First-principles data

PbPdS2 [Imma], under 2 GPa by PW91 => atomic volume 21.8 Å^3/atom
Cd2STe [P3m1] by GGA-PBEsol => atomic volume 29.0 Å^3/atom
TiGeSi [Fdd2], [010] axis strained uniaxially by +0.5% by GGA-PBEsol => atomic volume 14.7 Å^3/atom
Mg2STe [Cm] by SevenNet-0 (machine-learned potential) => atomic volume 28.3 Å^3/atom